First-principles data

single-silanol-terminated (101) surface of α-cristobalite SiO2 with a hydroxyl density of 4.9 nm⁻², etch step (*O)SiF3 + HF(g) + NH3(g) → *OH + NH3(g) + SiF4(g) (HF breaking the last Si-O back bond, with NH3 as the proton's relay), 1.63 nm² cell by transition-state theory on HSE06-D3(BJ)//r²SCAN+rVV10 with a ωB97M-V cluster correction (remark: r2SCAN+rVV10 missed its lab check on barriers; a barrierless path may exist; a higher saddle may lie on the way; a lower path may exist; a proton is already shared or passed in the adsorbed state; the products lie above the transition state; the saddle covers only a later part of the step) → log10 of the elementary-step rate constant in s⁻¹ from the adsorbed state at T = 25 °C 2.1, log10 of the elementary-step rate constant in s⁻¹ from the adsorbed state at T = 250 °C 7.2, log10 of the elementary-step rate constant in s⁻¹ from the adsorbed state at T = 600 °C 9.9